First-principles data

According to PBEsol, Cd3Mg2STe4 in Imm2 has an effective mass of electrons of 0.12 m0.
At the HSE06 level, Sr2PbO4 in P21/m shows an effective mass of electrons of 0.51 m0.
At the TASK level, CaYAgTe3 in Cmcm shows an effective mass of electrons of 0.73 m0.
At the PBEsol level, ZnCdMg₂O₄ in Amm2 shows an effective mass of electrons of 0.23 m0.
At the optB88-vdW+U level, CuSrO₆I in P312 shows an effective mass of electrons of 2.22 m0.
According to r2SCAN, Ga₂BaO₄ in C2 has an effective mass of electrons of 0.38 m0.
According to LDA, CuBiO₂ in P6₃/mmc (remark: doubtful: the gap is so narrow that the bands may be inverted) has an effective mass of electrons of 0.39 m0.
According to PBEsol, MgIn2ZrN4 in I-42m has an effective mass of electrons of 0.33 m0.
At the r²SCAN+D3(BJ) level, Zn₂CaSO₆ in R3̄ shows an effective mass of electrons of 0.40 m0.
According to SG4, ZrSrF₆ in Fm3̄m (remark: doubtful) has an effective mass of electrons of 3.37 m0.
According to PBEsol, InLaF₆ in Fm3̄m has an effective mass of electrons of 0.85 m0.
At the r2SCAN level, Zr₂N₂O in I4/mmm (remark: doubtful) shows an effective mass of electrons of 0.37 m0.
At the r²SCAN+D4 level, Cd₂Ag₂Ba₂S₅ in C2/m shows an effective mass of electrons of 0.26 m0.
At the LDA level, MgAl2Se4 in I-4 shows an effective mass of electrons of 0.22 m0.
At the r2SCAN level, IrNaCs₂Cl₆ in P3̄m1 (remark: doubtful) shows an effective mass of electrons of 1.56 m0.
At the r2SCAN level, KSbSe₂ in C2/c shows an effective mass of electrons of 0.44 m0.
According to LDA+SOC, Li4RaSb2 in R-3m (remark: doubtful: the gap is so narrow that the bands may be inverted) has an effective mass of electrons of 0.33 m0.
At the r²SCAN+rVV10 level, Ag₂GeMoN₄ in I4̄ shows an effective mass of electrons of 0.67 m0.
At the PBEsol level, InTl₂H₃F₆ in C2/m shows an effective mass of electrons of 0.58 m0.
According to r2SCAN, BiK₂LiCl₆ in R3 (remark: doubtful) has an effective mass of electrons of 1.47 m0.
At the PBEsol level, Mg₆S₂Te₃Se in P1 shows an effective mass of electrons of 0.19 m0.
According to LDA, Na2LiAgBe4Sb4 in C2/m has an effective mass of electrons of 0.39 m0.
According to PBEsol, SrLi₂Te₂ in P3̄m1 has an effective mass of electrons of 0.56 m0.
At the PBEsol level, BiMg₂Ba₄AsSb₂ in Pm shows an effective mass of electrons of 0.42 m0.